{"compound": "an O vacancy holding one H in amorphous InGaZnO4 of low density (5.24 g/cm³)", "system": "charge +1, with H bonded to Zn at 1.73 Å, In at 1.90 Å, and 2.63 Å from the nearest O", "method": "r2SCAN meta-GGA", "remark": "a learned potential made the glass; this method's wavenumbers just missed their lab check", "highest harmonic vibrational frequency of H [1/cm]": 1323, "q_Bader(H) [e]": -0.43}
{"compound": "an O vacancy holding one H in amorphous Ga-Zn oxide (Ga:Zn = 2:1)", "system": "charge -1, with H bonded to Ga at 1.62 Å, and 2.58 Å from the nearest O", "method": "r2SCAN meta-GGA", "remark": "a learned potential made the glass; this method's wavenumbers just missed their lab check", "highest harmonic vibrational frequency of H [1/cm]": 1640, "q_Bader(H) [e]": -0.48}
{"compound": "V_O+H complex in a-InZnO with In:Zn = 1:1", "system": "charge +1, with H bonded to Zn at 1.68 Å, In at 2.08 Å, and 2.74 Å from the nearest O", "method": "r2SCAN meta-GGA", "remark": "a learned potential made the glass; this method's wavenumbers just missed their lab check", "highest harmonic vibrational frequency of H [1/cm]": 1285, "q_Bader(H) [e]": -0.46}
{"compound": "V_O+H complex in a-InGaO with In:Ga = 2:1", "system": "charge -1, with H bonded to Ga at 1.53 Å, In at 2.31 Å, and 2.46 Å from the nearest O", "method": "r2SCAN meta-GGA", "remark": "a learned potential made the glass; this method's wavenumbers just missed their lab check", "highest harmonic vibrational frequency of H [1/cm]": 2070, "q_Bader(H) [e]": -0.40}
{"compound": "V_OH defect (one H inside an O vacancy) in a-In-Ga-Zn-O with In:Ga:Zn = 1:3:6", "system": "charge +1, with H bonded to Ga at 1.63 Å, Zn at 1.74 Å, and 2.73 Å from the nearest O", "method": "r2SCAN meta-GGA", "remark": "a learned potential made the glass; this method's wavenumbers just missed their lab check", "highest harmonic vibrational frequency of H [1/cm]": 1707, "q_Bader(H) [e]": -0.44}
{"compound": "interstitial hydrogen in amorphous Ga2O3", "system": "charge -1, with H bonded to Ga at 1.49 Å, and 2.08 Å from the nearest O", "method": "r2SCAN meta-GGA", "remark": "a learned potential made the glass; this method's wavenumbers just missed their lab check", "highest harmonic vibrational frequency of H [1/cm]": 2258, "q_Bader(H) [e]": -0.29}
{"compound": "H interstitial in amorphous Ga-Zn-O (Ga:Zn = 1:1)", "system": "charge -1, with H bonded to Zn at 1.59 Å, and 2.61 Å from the nearest O", "method": "r2SCAN meta-GGA", "remark": "a learned potential made the glass; this method's wavenumbers just missed their lab check", "highest harmonic vibrational frequency of H [1/cm]": 1654, "q_Bader(H) [e]": -0.43}
{"compound": "V_OH defect (one H inside an O vacancy) in a-In-Ga-Zn-O with In:Ga:Zn = 1:1:2", "system": "charge -1, with H bonded to Ga at 1.67 Å, Zn at 1.71 Å, and 2.75 Å from the nearest O", "method": "r2SCAN meta-GGA", "remark": "a learned potential made the glass; this method's wavenumbers just missed their lab check", "highest harmonic vibrational frequency of H [1/cm]": 1673, "q_Bader(H) [e]": -0.46}
{"compound": "H interstitial in amorphous In-W-O (In:W = 14:1)", "system": "charge -1, with H bonded to In at 1.83 Å, In at 1.83 Å, In at 2.38 Å, and 2.38 Å from the nearest O", "method": "r2SCAN meta-GGA", "remark": "a learned potential made the glass; this method's wavenumbers just missed their lab check", "highest harmonic vibrational frequency of H [1/cm]": 1800, "q_Bader(H) [e]": -0.44}
{"compound": "V_OH defect (one H inside an O vacancy) in a-In-Ga-Zn-O with In:Ga:Zn = 1:2:1", "system": "charge -1, with H bonded to Ga at 1.58 Å, and 2.49 Å from the nearest O", "method": "r2SCAN meta-GGA", "remark": "a learned potential made the glass; this method's wavenumbers just missed their lab check", "highest harmonic vibrational frequency of H [1/cm]": 1792, "q_Bader(H) [e]": -0.44}
{"compound": "H interstitial in amorphous In-Ga-O (In:Ga = 1:2)", "system": "charge -1, with H bonded to In at 1.84 Å, Ga at 2.15 Å, and 2.59 Å from the nearest O", "method": "r2SCAN meta-GGA", "remark": "a learned potential made the glass; this method's wavenumbers just missed their lab check", "highest harmonic vibrational frequency of H [1/cm]": 1347, "q_Bader(H) [e]": -0.45}
{"compound": "interstitial H in amorphous In-Ga-Zn oxide (In:Ga:Zn = 5:1:3)", "system": "charge -1, with H bonded to In at 1.78 Å, In at 2.06 Å, and 2.39 Å from the nearest O", "method": "r2SCAN meta-GGA", "remark": "a learned potential made the glass; this method's wavenumbers just missed their lab check", "highest harmonic vibrational frequency of H [1/cm]": 1711, "q_Bader(H) [e]": -0.44}
{"compound": "H interstitial in amorphous In-Zn-O (In:Zn = 2:1)", "system": "charge -1, with H bonded to In at 1.84 Å, In at 1.96 Å, and 2.72 Å from the nearest O", "method": "r2SCAN meta-GGA", "remark": "a learned potential made the glass; this method's wavenumbers just missed their lab check", "highest harmonic vibrational frequency of H [1/cm]": 1552, "q_Bader(H) [e]": -0.44}
{"compound": "interstitial H in amorphous In-Zn oxide (In:Zn = 1:3)", "system": "charge -1, with H bonded to Zn at 1.64 Å, Zn at 1.68 Å, and 2.48 Å from the nearest O", "method": "r2SCAN meta-GGA", "remark": "a learned potential made the glass; this method's wavenumbers just missed their lab check", "highest harmonic vibrational frequency of H [1/cm]": 1614, "q_Bader(H) [e]": -0.41}